substitutional Ru at a top-layer Si site of the Si/Ti-terminated TiSi(210) surface (in the b < c < a setting) was studied in rev-vdW-DF2, where its Δz of Ru from the topmost clean-surface atoms (positive outward) equals 0.14 Å, its off-centre displacement of the ruthenium atom equals 0.15 Å, its r(Ru–nearest Ti) equals 2.41 Å, its r(Ru–nearest Si) equals 2.50 Å, its Bader net atomic charge Q(Ru) equals -1.23 e and its maximal displacement magnitude among host atoms equals 0.18 Å. Within HISS, Fe on Si's site in 3C-SiC in F-43m (net spin 4 μB at charge 0 and 5 μB at charge -1) is found to have a ΔQ (0/-1) of 0.65 amu^½ Å and a largest single-atom relaxation between charge states 0 and -1 of 0.05 Å. a polar o-phase (Pca21) ZrO2 (001) film with 6 layers of metal ions and vacuum on both sides (polar axis along c, 1×2 supercell, positive face with 2 added OH⁻ and negative face with 2 added H⁺, 1 substitutional La on Zr and 1 interstitial H per 53 Å² cell, dopants in the outermost cation plane on the positive side) was studied in PBEsol on r2SCAN+rVV10 geometries (remark: the same calculation in r2SCAN+rVV10 missed its lab check; includes a rearrangement of a face with the dopants in the middle), where its E_seg(La) relative to mid-slab sites (negative if the segregated site is preferred) equals -1.265 eV per La. the reaction N2H4* + O* → NH2NH* + OH* on Ru(10-15) precovered with 8.9 O per nm² (1.35 nm² cell) was studied in r2SCAN+rVV10//rev-vdW-DF2 (remark: the same calculation in rev-vdW-DF2 missed its lab check on clean surfaces' barriers; the layer rearranges into a higher form than its reference, and a lower one may exist; the search may have missed a lower arrangement of the layer), where its ΔE‡ from the separately adsorbed reactants equals 0.59 eV, its reverse activation energy relative to the separately adsorbed products equals 0.53 eV and its coverage-induced shift of the transition-state energy from its clean-surface value, both relative to the gas phase equals 0.99 eV. The Hf-Zr pair (Hf_Si–Zr_Si) in quartz (silica) in P3221, trigonal (charge +1, spin 1/2, about C1 symmetry, nucleus: Si with 4 O at 1.61 Å, 4.21 Å from the atom with the most spin) was studied in DD-PBE0 on HSE06 geometries (remark: the isotropic part lacks core polarization), where its isotropic ²⁹Si hyperfine parameter A_iso equals -0.71 MHz and its axial spin-dipolar term b of the ²⁹Si A-tensor (A∥ = a_iso + 2b) equals -0.24 MHz. The F-vacancy pair (F_O–V_Zn) in zinc oxide (N↑ − N↓ equivalent to 1 μB at q = 0 and 0 μB at q = -1) was studied in HISS + one-dimensional multiphonon theory with HSE06 coupling (remark: from an extrapolated curve; near or past the s-wave limit, so it only shows fast capture; such values missed their lab check badly, and real capture can be far faster), where its hole trapping cross-section at 300 K, direct multiphonon mechanism, trap charge -1 before capture equals 3.8e-13 cm². The La-Y pair (La_Hf–Y_Zr) in HZO in Pc, monoclinic (polar orthorhombic phase, Hf and Zr in alternate (001) planes, charge -1, spin 1/2, about C1 symmetry, nucleus: Hf with 7 O at 2.02 to 2.22 Å, 2.2 Å from the atom with the most spin) was studied in DD-PBE0 on HSE06 geometries (remark: this charge is never the stable one; the defect's images may have set the spin's place; the isotropic part lacks core polarization), where its isotropic hyperfine coupling constant of ¹⁷⁷Hf equals -22.2 MHz and its ¹⁷⁷Hf dipolar HFC A_dip (A∥ = A_iso + 2A_dip) equals -0.71 MHz. tungsten disulfide in P63/mmc, hexagonal (2H, uniaxial tensile stress along [2-1-10]) was studied in optB88-vdW, where its σ_true at 1% tensile strain equals 2.11 GPa, its σ_true at 2.5% tensile strain equals 4.94 GPa, its σ_true at 5% tensile strain equals 8.96 GPa, its σ_true at 7.5% tensile strain equals 12.1 GPa, its σ_true at 10% tensile strain equals 14.6 GPa and its σ_true at 12.5% tensile strain equals 16.5 GPa. Within RPBE//r2SCAN+rVV10, the ligand transfer O* + COF2 → O-COF* + F*, which hands F to a top In atom (originally bonded to 5 O) on pristine bixbyite In2O3(111) surface (1.78 nm^2 surface supercell) (remark: not checked against measurements; a barrierless path may exist; a higher saddle may lie on the way; the saddle covers only a later part of the step) is found to have an activation barrier relative to the adsorbed state of 0.02 eV and a transition state energy with respect to the separated reactants of -0.20 eV. Within PBEsol, a single Ni adatom on Al(100) (remark: the same calculation in r2SCAN+rVV10 missed its lab check on metal adatoms; the adatom is metastable, as it's lower once it enters or rearranges the surface) is found to have an adatom adsorption energy E_ads (gas-phase atom as zero, negative if bound) of -6.091 eV. The N-Zr pair (N_O–Zr_La) in hexagonal lanthanum oxide in P-3m1, trigonal (charge +3, spin 1/2, on the O site with 4 La at a mean 2.39 Å, about C1 symmetry, nucleus: Zr with 5 O at 2.08 to 2.17 Å and 1 N at 2.25 Å, part of the defect, 2.25 Å from the atom with the most spin) was studied in HSE06 (remark: the isotropic part is numerically unsure by about 3 MHz; the isotropic part lacks core polarization), where its ⁹¹Zr principal hyperfine coupling constant of smallest magnitude equals 0.77 MHz, its ⁹¹Zr hyperfine interaction tensor eigenvalue of second-largest magnitude equals 5.38 MHz and its zirconium-91 principal hyperfine coupling (largest in magnitude) equals 6.46 MHz. Within LDA, a vertically stacked bilayer of SnSSe over PtSe2 (SnSSe ordered Se-Sn-S from below) at the midway point between AbC AbC and AbC BcA stacking (registry given bottom first, anions in caps, strained to a shared lattice constant a) (remark: not checked against measurements) is found to have a stacking energy relative to AbC AbC of 28.01 meV per unit cell, an interlayer spacing d (between the facing atomic planes) of 2.864 Å and an out-of-plane potential difference (top minus bottom, in vacuum) of -211.1 mV. Al(N(CH3)3) adsorbed on Al-terminated D023-ZrAl3(110) was studied in rev-vdW-DF2, where its Bader charge on the adsorbate (net) equals 0.29 e, its work function change upon adsorption at one adsorbate per 1.47 nm² equals -1.11 eV and its highest harmonic wavenumber of the adsorbate equals 3033 1/cm. Within r2SCAN on HSE06 geometries, a Co-on-Hf substitution (Co_Hf) in zircon-type hafnium silicate (charge -3, spin 1, about C2v symmetry, nucleus: Co with 6 O at 2.15 to 2.28 Å, part of the defect and with the most spin) (remark: not checked against measurements) is found to have a ⁵⁹Co NQCC of -41.5 MHz. SiH3N(CH3)2 adsorbed on Si-terminated IrSi(011) (axes b < a < c) precovered with 7.6 Cl per nm² (cell cross-section 1.57 nm^2) was studied in RPBE//rev-vdW-DF2 (remark: the same calculation in rev-vdW-DF2 missed its lab check on clean surfaces; it may split as it lands), where its ΔE_ads (negative for stable adsorption) equals 0.17 eV. F on O's site next to N on O's site in HfO2 in Pca21 (charge -1, spin 1/2, on the O site with 3 Hf at a mean 2.10 Å and the O site with 4 Hf at a mean 2.18 Å, about C1 symmetry, nucleus: Hf with 7 O at 2.04 to 2.24 Å, 3.37 Å from the atom with the most spin) was studied in HSE06 (remark: this charge is never the stable one; the electron may be partly the host's own), where its integrated spin magnetization in the atom's Voronoi volume equals 0.020 electrons, its site-projected net spin of s character (PAW sphere) equals 0.001 electrons and its Nd↑ − Nd↓ in the atom's PAW sphere equals 0.019 electrons. A recoiling N atom in disilicon dinitride oxide (sinoite structure, axes c < b < a, bonded to 3 Si, 200-atom cell at 0 K) was studied in r2SCAN molecular dynamics (remark: this method missed its lab check in oxides), where its average threshold displacement energy for any permanent damage, averaged over 6 random recoil directions equals 19.5 eV, its minimum displacement threshold energy over 12 directions tested, for any lasting defect equals 15.0 eV, its mean threshold displacement energy for a Frenkel pair, not necessarily of the struck atom, over 6 random directions equals 20.2 eV and its lowest threshold displacement energy for a Frenkel pair, not necessarily of the struck atom, of 12 directions tried equals 15.0 eV. a short-circuited NiAl/KNbO3/NiAl (001) heterostructure with Ni-terminated NiAl and with KNbO3 in the tetragonal P4mm phase (16 cation planes thick, ending in NbO2 below and KO above, CsCl-type NiAl strained to fit the film, abrupt single-domain model, polarized toward the top interface, reached by spontaneous reversal from the opposite polarity) was studied in LDA on r2SCAN+rVV10 geometries (remark: the same calculation in HSE06 missed its lab check; sensitive to the k-mesh; carriers spilled into the film in r2SCAN+rVV10, so barriers and fields reflect a pinned band edge, not the interface), where its electron barrier height for polarization directed away from the interface equals -0.08 eV, its electron Schottky barrier height with polarization pointing toward the interface equals -0.18 eV, its depth of the valence-band maximum below the electrode Fermi level (P away from the interface) equals 1.60 eV and its Φp (P pointing toward the interface) equals 1.70 eV. An O vacancy (charge +2; 2.7 Å into the amorphous SiO2 from the interface; nearest its centre are Si at 2.3 Å, O at 2.4 Å and O at 2.6 Å) in a stack of non-crystalline SiO2 on top of a single MoS2 monolayer was studied in PBEsol on HSE06+D3(BJ) geometries (remark: atoms' shifts narrowly missed their lab check; one small model of the interface; atoms move off their sites; not converged with the cell's size), where its initial-state Si 2p core-electron binding energy shift (ΔCEBE) induced by the defect on one atom lying 3.9 Å from its centre, the 2nd of 3 classes at that radius from highest to lowest value equals 1.26 eV, its defect-induced Si 2p BE shift without final-state effects (one atom 3.9 Å from the defect center, maximum signed value of the 3 site types there) equals 1.90 eV, its initial-state ΔBE(O 1s) due to the defect (single atom, lower ΔBE of 2 site types 4.0 Å from defect center) equals 1.44 eV and its defect-induced initial-state O 1s binding-energy shift for one atom 4.0 Å from the defect center (higher-valued of 2 site types at that distance) equals 2.45 eV. Within r2SCAN+rVV10, the reaction Na-O + HF → Na-F + H-O of one molecule with one Na-O bond in vitreous Na2Si2O5 (single Na–O bond (2.2 Å) chosen for low TS and product energies, attacked Na with 3 O neighbours, leaving O with 1 Si and 2 Na neighbours at angles of 87° and 145° to the bond) (remark: this method missed its lab check on reaction energies; a learned potential made the glass; other bonds change too; the search is unsure in glasses with a metal; the molecule falls apart with no barrier) is found to have a ΔG_rxn (25 °C, each gas at 1 bar) of -1.59 eV, a ΔG_rxn (400 °C, each gas at 1 bar) of -1.09 eV and a ΔG_rxn (900 °C, each gas at 1 bar) of -0.45 eV. Within LAK on r2SCAN geometries, an O atom (bonded to 1 In and 2 Ga; 3.00 Å from the defect) at interstitial H (charge -1; as H on metal; nearest metals Ga at 1.6 Å, Ga at 2.2 Å, Ga at 2.6 Å, In at 2.8 Å and Ga at 3.1 Å) in a-In-Ga-O (cation ratio In:Ga = 1:2) (remark: such values missed their lab check; a learned potential made the glass; usually not the lowest form at this charge) is found to have a ¹⁷O quadrupole coupling C_Q (eQV_zz/h) of 5.10 MHz. interstitial O near the interface of SiO2 on the polar faces of 4H-SiC (model 3) (0.3 Å into the 4H-SiC from interface 1, the Si face, (0001), of 4H-SiC against SiO2, bonded to 2 Si at charge 0, bonded to 2 Si at charge -2) was studied in r²SCAN (remark: one site in one model; the defect moves or rebonds away from this site; its depth differs with its charge; the same calculation in HSE06 missed its lab check), where its thermodynamic charge-state transition energy (0/-2) measured from the valence band top of 4H-SiC equals 1.02 eV. Within detailed balance with unit sticking on optB88-vdW//rev-vdW-DF2, SiCl3F* on Co/Si-terminated CoSi2(110) (remark: the same calculation in rev-vdW-DF2 missed its lab check on binding energies) is found to have a log10 k_des(200 °C) in s⁻¹ of 11.2, a log10 k_des(300 °C) in s⁻¹ of 12.0 and a log10 k_des(400 °C) in s⁻¹ of 12.4. Within RPBE on rescaled r2SCAN geometries, interstitial C diffusion in Ru2Al3 in I4/mmm, tetragonal (remark: not checked against measurements) is found to have a 3D migration energy barrier Em without zero-point correction of 1.72 eV and an activation energy for three-dimensional migration including r2SCAN zero-point energy of 1.68 eV. Within r2SCAN molecular dynamics, the recoil ejection of Sb from the surface of bare (110)-oriented GaSb surface (topmost Sb, bonded to 3 Ga atoms of the slab, initial velocity along the outward normal, 1.58 nm² supercell, T = 0 K) (remark: not checked against measurements) is found to have a minimum recoil energy for ejection of 7.71 eV and a ratio of the recoil energy threshold to the removal energy with atoms held fixed of 1.50. Within ωB97X-D3(BJ), the TS of the protolysis Nb(NH2)Cl4(g) + NH3(g) → Nb(NH2)2Cl3(g) + HCl(g) (on the singlet potential energy surface) is found to have an absolute value of the imaginary frequency of 106 1/cm and a net charge of the first reactant fragment from Hirshfeld population analysis of 0.03 e. The band of the rock of SiH2 bonded to two O (mixed with the skeletal bend at SiH2 bonded to two O; one mode per cell) at the reacting site after the step O-SiH2(NEt2)* + H2O → O-SiH2(OH)* + HNEt2 (earlier: SiH2(NEt2)2 binds at O-H and loses NEt2 as HNEt2) on amorphous InGaZnO4 with 6.9 OH per nm² (1.2 nm² cell) was studied in rev-vdW-DF2 (remark: such values missed their lab check in r2SCAN+rVV10; one small patch, and a learned potential made the glass; the product may have lower forms), where its harmonic wavenumber equals 709 1/cm. adsorbed CH3CH(CH2)CH3 on Al/Cu-terminated η2-CuAl(001), axes b < c < a (cell cross-section 1.23 nm^2) was studied in rev-vdW-DF2 (remark: not checked against measurements), where its average formation energy per adsorbate with respect to CH4 and H2 gases, 5.7 adsorbates/nm² equals 2.43 eV. Within DD-PBE0 on HSE06 geometries, the Ti-vacancy pair (Ti_Zr–V_O) in monoclinic zirconia (charge -1, spin 1/2, on the O site with 3 Zr at a mean 2.09 Å, about C1 symmetry, nucleus: Zr with 6 O at 2.04 to 2.29 Å, 3.36 Å from the atom with the most spin) (remark: hardly checked against measurements for such a metal; the isotropic part is numerically unsure by about 3 MHz; the isotropic part lacks core polarization) is found to have an a_iso(⁹¹Zr) of 15.1 MHz. Within r2SCAN on HSE06 geometries, the Mg-Sn pair (Mg_C–Sn_C) in carbon in Fd-3m, cubic (charge -1, spin 1/2, about C1 symmetry, nucleus: Mg with 9 C at 1.82 to 2.07 Å and 1 Sn at 2.30 Å, part of the defect, 1.82 Å from the atom with the most spin) is found to have an integrated spin magnetization in the atom's Voronoi volume of 0.014 electrons. a shorted capacitor of polar (Pca21) ZrO2 (001) between Ti-ended TiN(111) electrodes (8 cation planes thick, rock-salt TiN strained to fit the film, abrupt single-domain model, polarization counted from cubic fluorite, with 1/2 O removed and 1/2 F added for each outermost cation at its top interface, at the top electrode) was studied in spin-polarized r2SCAN+rVV10 on geometries relaxed without spin (remark: the same calculation in r2SCAN+rVV10 missed its lab check; a band edge is near the Fermi level in r2SCAN+rVV10, so carriers may spill into the film; electrons in the film probably pin an interface's barrier; includes any change in the interface's bonding), where its switching-induced shift of the electron injection barrier (P away from minus toward the electrode) equals 0.08 eV. the gas-phase dissociative electron attachment e⁻ + ScCl2(OtBu) → ScCl(OtBu) + Cl⁻ was studied in r2SCAN-D4//ωB97X-D3(BJ) (remark: not checked against measurements), where its thermochemical onset at 0 K equals 1.73 eV.